First-principles data

HSE06 predicts that the (11-20) surface of KTe (space group P63/mmc) (5.6 Å film) has a mean nearest-neighbour distance of 3.091 Å, a vertical distance between the film's topmost and bottommost nuclei of 3.172 Å and a shortest interatomic distance d_min of 2.793 Å.
HSE06 gives Sc2Cd (space group Fmmm) a computed electronic band gap of 0.00 eV.
HISS+SOC gives monoclinic MgLa2ZrO6 (space group P21/c) a computed electronic band gap of 6.81 eV.
rVV10 predicts that monoclinic TiCr2Te2S4 (space group Cm) has a total magnetic moment per atom of 0.54 μB per atom.
PBEsol gives the (010) surface of K2AuAgO4 (space group Amm2) (6.4 Å film) a CBM depth below vacuum of 3.97 eV.
HSE12 gives monoclinic silver metaborate (space group C2/c) a computed electronic band gap of 3.73 eV.
HSE06 predicts that orthorhombic Ti3Pt2NiGe3(010) surface (space group Imm2) (12.3 Å thick film) has a computed min. direct gap of 0.302 eV.
OFR2 predicts that orthorhombic ordered Sr3Sn0.5Ge0.5O (space group Imm2) has a mixing enthalpy with respect to Imma Sr3GeO and Imma Sr3SnO of 7.173 meV per atom.
HSE06 gives the Mo_Nb defect (site 3 of 3) in monoclinic Nb5V (space group C2/m) (on 1 of 20 sublattice sites) a substitution energy of -0.31 eV.
HISS predicts that hexagonal Ta3AsP2 (space group P-6m2) has a DOS within ~0.2 eV of EF of 0.111 states/eV per atom.
PBEsol predicts that rhombohedral InGa6P7 (space group R3) has a formation enthalpy of -0.37 eV atom⁻¹.
LDA gives orthorhombic Ir2Si(100) surface (space group Pnma) (5.3 Å thick film) a work function of 5.25 eV.
MVS gives As substituting for Mg in bridgmanite (MgSiO3) (space group Pnma) (1 in 8) a net spin magnetic moment per cell of 1.001 μB and a maximum local spin moment of 0.478 μB.
WC gives Ba4Sc2TaSnO12 (space group I4/mmm) (remark: doubtful: it includes the strain energy of another functional's geometry) a mixing enthalpy with respect to P4/mmm Ba2ScSnO6 and P4/mmm Ba2ScTaO6 of -19.62 meV per atom.
r2SCAN gives tetragonal CdZn2O3 (space group I4/mmm) an a-axis length of 3.179 Å, a length of lattice vector c of 13.15 Å, a crystal density of 7.273 g/cm3, a mean nearest-neighbour distance of 2.104 Å and a shortest interatomic distance d_min of 2.034 Å.
PBEsol gives orthorhombic NbW4Mo(010) surface (space group Amm2) (6.3 Å thick film) a computed electronic band gap of 0.00 eV.
OFR2 gives hexagonal Hf6PtIn2 (space group P-62m) a DOS within ~0.4 eV of EF of 0.916 states/eV per atom.
r2SCAN gives the neutral Fe_Al defect (site 2 of 2) in tetragonal TiMnFe2Ir2Al2 (space group P-4m2) (32-atom supercell) (remark: doubtful) an average outward displacement of the defect's nearest neighbors of -0.031 Å and a maximum atomic displacement in the host lattice of 0.063 Å.
PBEsol gives tetragonal V7WMo4Pd4 (space group I4mm) a compression modulus of 227 GPa.
r2SCAN predicts that the (11-20) surface of CsInBiH (space group P3m1) (7.1 Å film) has a surface energy of 0.32 J m⁻².
MGGAC predicts that cubic VNi2Ga (space group Fm-3m) has a DOS within ~0.4 eV of EF of 0.800 states/eV per atom.
LDA predicts that the Ba_K defect (12-fold site) in rhombohedral K8Na3Tl13 (space group R-3m) (on 1 of 8 sublattice sites) has a DOS within ~0.4 eV of EF of 0.336 states/eV per atom.
PBEsol gives a (100) surface slab of CuFeSb (roughly 8 Å in thickness, outermost Cu sites occupied by Mn) a DOS within ~0.2 eV of EF of 0.592 states/eV per atom, a DOS spin polarization near EF of -17.13 % and a maximum local spin moment of 3.658 μB.
r2SCAN predicts that the neutral Sc_i defect in trigonal Sc6PtTe2 (space group P31m) (27-atom supercell) has a DOS within ~0.4 eV of EF of 0.891 states/eV per atom.
r2SCAN gives the neutral Vac_Al defect (next to 6 Al, 4 Cu and 1 Pt) in trigonal Pt2Ni2Cu2Al9 (space group P-3m1) (45-atom supercell) a DOS within ~0.4 eV of EF of 0.227 states/eV per atom.
r2SCAN predicts that the P_Sb defect (site 3 of 3) in monoclinic ordered InAs0.5Sb0.5 (space group Pm) (on 1 of 6 sublattice sites) has a computed energy separation between the highest filled and lowest empty states of 0.000 eV.
HSE06 predicts that rhombohedral Nb3Mo3Si2 (space group R32) has a DOS within ~0.4 eV of EF of 0.301 states/eV per atom.
MACE-MPA-0 (machine-learned potential) predicts that the Ga_Zn defect (next to 6 Pd and 8 Zn) in rhombohedral Pd2Zn3 (space group R-3m) (on 1 of 21 sublattice sites) has a substitution energy of -0.24 eV.
HSE06 predicts that the O_N defect (site 1 of 4) in rhombohedral Hf2Ti5N7 (space group R-3m) (14.3% O substitution) has a DOS within ~0.4 eV of EF of 0.309 states/eV per atom.
PBEsol predicts that tetragonal Mg4LaIr2 (space group P42/mnm) has a c33 of 111.6 GPa, a c44 of 46.53 GPa, a ν_VRH of 0.328, a longitudinal wave velocity of the polycrystalline aggregate of 4.042 km s⁻¹, an aggregate shear-wave velocity VS of 2.047 km s⁻¹ and a Debye temperature derived from elastic moduli of 251.3 K.
r²SCAN+SOC predicts that U4Re7Si6 (space group Im-3m) has a DOS within ~0.4 eV of EF of 0.805 states/eV per atom.
vdW-DF-cx predicts that the P_Se defect (site 1 of 3) in trigonal ZrSn4S7Se3 (space group P3m1) (on 1 of 9 sublattice sites) (remark: doubtful: the moment doesn't fit the electron count, so bands are partly filled on this k-mesh) has a computed largest eigenvalue gap in the neighborhood of the Fermi level of 0.206 eV and a computed energy separation between the highest filled and lowest empty states of 0.000 eV.